pristine Mo(110), reaction C2H5O* → C2H4 + OH* at a full inhibitor layer of ethanol (bound by EtOH → C2H5O* + ½ H2; 5.9 per nm²), 1.54 nm² cell / r2SCAN+rVV10 (remark: this method missed its lab check on layers' densities and losses; the reference surface relaxed to a lower form) / activation energy (E_act): 1.03 eV / greatest barrier out of a local minimum on the reaction path: 1.81 eV / energy change of reaction, with the products still adsorbed: 0.79 eV / reaction energy including product desorption: 1.28 eV / desorption energy of the gaseous by-product: 0.49 eV
bare W(110), reaction Hf(NMe2)4 → C8H23HfN4* + H* (by C-H scission; Hf(NMe2)4 = tetrakis(dimethylamido)hafnium) at a full inhibitor layer of pinacolborane (bound by HBpin → BC6H12O2* + ½ H2; 2.7 per nm²), 1.48 nm² cell / rev-vdW-DF2//r2SCAN+rVV10 (remark: not checked against measurements) / transition-state energy relative to the separated reactants: 1.70 eV / Ea from the adsorbed state: 2.37 eV / ETS(inhibited) − ETS(uninhibited), each at its best site: 4.74 eV
bare Cu(111), reaction Ru(chd)(CO)3 → Ru(CO)3* + chd* (Ru(chd)(CO)3 = tricarbonyl(1,3-cyclohexadiene)ruthenium) at a full inhibitor layer of acetylacetone (enol) (bound by Hacac → C5H7O2* + ½ H2; 2.7 per nm²), less one molecule per cell,, 1.48 nm² cell / r2SCAN+rVV10 (remark: not checked against measurements; the inhibitors move aside, over an unknown barrier) / reaction energy from the separated reactants to the adsorbed products: -1.15 eV
α-cristobalite SiO2(101) with 4.9 OCH3 per nm², tricarbonyl(trimethylenemethane)ruthenium adsorbed, 1.63 nm² cell, gas at 10 Pa / transition-state theory on ωB97M-V//r2SCAN+rVV10 (remark: not checked against measurements) / log10(θ) at adsorption-desorption equilibrium for the intact molecule, 250 °C, reactions ignored: -8.4
aminated monoclinic HfO2(001), with 3.8 bridging NH2 and 3.8 bridging OH per nm², reaction O-H* + MoO2Cl2 → O-MoO2Cl* + HCl at a full inhibitor layer of aniline (bound by aniline + NH2* → C6H6N* + NH3; 3.8 per nm²), 1.06 nm² cell, gas at 10 Pa / transition-state theory on HSE06-D3(BJ)//r2SCAN+rVV10 (remark: not checked against measurements; from a constrained structure, not a true saddle; other bonds change too; the slab has a lower form; with estimated vibrations) / log10 of the net rate per site in s⁻¹ at 250 °C, for this reaction in the absence of competing ones: -12.5 / log10 of the net rate per site in s⁻¹ at 400 °C, for this reaction in the absence of competing ones: -9.9 / log10 of the net rate per site in s⁻¹ at 550 °C, for this reaction in the absence of competing ones: -8.2
clean TiN(100), Mo(CO)6 adsorbed on a full inhibitor layer of octylphosphonic acid (bound by OctPO3H2 → PC8H18O3* + ½ H2; 5.0 per nm²), less one molecule per cell,, 1.78 nm² cell / r2SCAN+rVV10 / d(O_mol···H_inh), shortest: 2.61 Å / Δz of the precursor's Mo from the undisturbed layer's top heavy atom, positive above it: 1.9 Å / Bader net charge of the adsorbate: -0.03 e
clean NiSi(010) (Pnma setting, b the shortest axis), reaction Ru(EtCp)2 → C14H17Ru* + H* (by C-H scission; Ru(EtCp)2 = bis(ethylcyclopentadienyl)ruthenium) at a full inhibitor layer of aniline (bound by aniline → C6H6N* + H*; 2.7 per nm²), 1.13 nm² cell, gas at 10 Pa / transition-state theory on optB88-vdW//r2SCAN+rVV10 (remark: not checked against measurements; from a constrained structure, not a true saddle; the slab has a lower form; the top may be a constrained point on the way into the layer; with estimated vibrations) / log10 of the net rate per site in s⁻¹ at 150 °C, for this reaction in the absence of competing ones: -8.5 / log10 of the net rate per site in s⁻¹ at 250 °C, for this reaction in the absence of competing ones: -7.1 / log10 of the net rate per site in s⁻¹ at 350 °C, for this reaction in the absence of competing ones: -6.2
amorphous Si3N4 film surface with NH2 and NH site densities of 4.3 and 4.3 nm⁻², respectively, reaction Mo(CO)6 → MoC6O6(NH2)* (in which the surface's Si-N bond parts, with what it took from the surface in brackets) at a full inhibitor layer of octylphosphonic acid (bound by OctPO3H2 + NH2* → PC8H18O3* + NH3; 4.3 per nm²), 1.16 nm² cell / ωB97M-V//r2SCAN+rVV10 (remark: not checked against measurements; from a constrained structure, not a true saddle; its edge-sharing tetrahedra may be unusually reactive; one patch of a glass that a learned potential made; other bonds change too; the slab has a lower form) / transition-state energy relative to the separated reactants: 7.80 eV / Ea from the adsorbed state: 8.34 eV / ETS(inhibited) − ETS(uninhibited), each at its best site: 6.63 eV
H-terminated Si(110) (one H per top-layer Si atom), reaction Si-H* + Si3H8 → Si-SiH3* + SiH3(SiH3), 1.25 nm² cell, gas at 10 Pa / transition-state theory on optB88-vdW//r2SCAN+rVV10 (remark: r2SCAN+rVV10 missed its lab check on sticking probabilities) / activation energy for reaction out of the adsorbed state from the Arrhenius equation at 250 °C: 2.43 eV / log10 of the forward rate constant from the adsorbed state (s⁻¹) at 250 °C: -11.7 / log10 of the rate constant of the reverse reaction in s⁻¹ at 250 °C: -11.9 / log10 of the fraction of impinging molecules that react at 250 °C: -24.3
amorphous WO3 with 4.1 OH per nm² (a model of tungsten's native oxide), carrying the product of O-H* + Mo(MeCp)(CO)2(NO) → O-Mo(CO)2(NO)* + MeCpH, reaction Mo(CO)2(NO)* + H2 → Mo(CO)(NO)(H2)* + CO, 1.46 nm² cell / rev-vdW-DF2//r2SCAN+rVV10 (remark: not checked against measurements; one patch of a glass that a learned potential made; the precursor's own reaction is doubtful) / reaction energy from the separated reactants to the adsorbed products: 1.14 eV / overall reaction energy, separated reactants to separated products: 1.29 eV / desorption energy of the gaseous by-product: 0.16 eV
H-capped germanium (100)-(2×1) surface, one H on each atom of the dimers, reaction Ge-H* + MoO2Cl2 → Ge-(MoO2Cl2·H)*, 1.28 nm² cell / optB88-vdW//r2SCAN+rVV10 (remark: r2SCAN+rVV10 missed its lab check on barriers) / Ea from the adsorbed state: 0.72 eV / transition-state energy relative to the separated reactants: 0.19 eV
bare Ta(110), reaction MoF6 → MoF4* + F* + F*, 1.23 nm² cell, gas at 10 Pa / transition-state theory on r2SCAN+rVV10 (remark: this method missed its lab check on sticking probabilities; a structure isn't fully relaxed; an upper limit; no saddle was found; other bonds change too; the adsorbed molecule has a nearly broken bond) / log10 of the net rate per site in s⁻¹ at 150 °C, for this reaction in the absence of competing ones: 4.2 / log10 of the net rate per site in s⁻¹ at 250 °C, for this reaction in the absence of competing ones: 4.2 / log10 of the net rate per site in s⁻¹ at 350 °C, for this reaction in the absence of competing ones: 4.2 / log10 of the net rate per site in s⁻¹ at 450 °C, for this reaction in the absence of competing ones: 4.1